{"compound": "NaNi2O4", "space_group": "Pmmn", "method": "Boltzmann equation in r2SCAN+U", "remark": "without scattering by spins", "lattice thermal conductivity anisotropy κ_max/κ_min at 300 K (r2SCAN+U)": 7.3, "lattice thermal conductivity along the least conductive direction at 300 K (r2SCAN+U) [W/mK]": 2.62, "average lattice thermal conductivity at 300 K from the Boltzmann transport equation with r2SCAN+U [W/mK]": 11.49}
{"compound": "Sc3ZrH4S2", "space_group": "P3m1", "method": "r²SCAN", "r2SCAN resistivity of a square wire of width 8 nm at 300 K [μΩ-cm]": 33.2}
{"compound": "CsCuTe2S2", "space_group": "P212121", "method": "HSE", "computed energy gap [eV]": 1.68}
{"compound": "(100) Hf3CoRh2Bi3 surface", "space_group": "Imm2", "system": "nonmagnetic calculation", "method": "r²SCAN", "surface energy [J m-2]": 1.50}
{"compound": "Ta2O3Cl3", "space_group": "Pmmm", "system": "gap: G0W0, wavelength: 589, thickness: 500", "method": "r²SCAN", "computed Kane parameter E_p for the transition across the lowest direct bandgap [eV]": 0.00}
{"compound": "Y2Zr6N7", "space_group": "Fm-3m", "method": "GGA-PBEsol", "elastic shear modulus [GPa]": 142, "Young's modulus E [GPa]": 349}
{"compound": "Y8AuP3S4", "space_group": "R-3m", "method": "r2SCAN, from the optical spectrum", "plasma frequency of the conduction electrons [eV]": 2.35}
{"compound": "(31-1) Cd3Sb2O8 surface", "space_group": "C2/m", "method": "r²SCAN", "surface energy [J m-2]": 0.75}
{"compound": "(101) chalcopyrite ZnGeAs2 surface", "method": "r2SCAN+rVV10", "surface energy [J m-2]": 0.89}
{"compound": "Hf2N", "space_group": "Fd-3m", "method": "r²SCAN", "D_calc [g/cm3]": 13.38, "decomposition energy (negative if stable) [meV/atom]": 112, "E_coh per atom [eV/atom]": 7.09, "total DOS at the Fermi energy [per eV per atom]": 0.68}
{"compound": "SeOF2", "space_group": "Pca21", "method": "the Bethe-Salpeter equation (on r2SCAN's bands)", "BSE binding energy of the lowest singlet exciton [eV]": 1.771, "ΔE_ST [meV]": 791.6, "oscillator strength of the first bright exciton along its strongest polarization direction [per nm³]": 1.8, "total oscillator strength per unit volume of the lowest-energy bright exciton [per nm³]": 0.59, "energy difference ΔE between the first non-dark singlet state and the lowest singlet state [meV]": 29, "energy offset ΔE of the lowest optically bright exciton from the lowest singlet state [meV]": 29}
{"compound": "orthorhombic ZnGeN2", "method": "r²SCAN", "D_calc [g/cm3]": 6.05, "decomposition energy (negative if stable) [meV/atom]": -231, "E_coh per atom [eV/atom]": 4.04}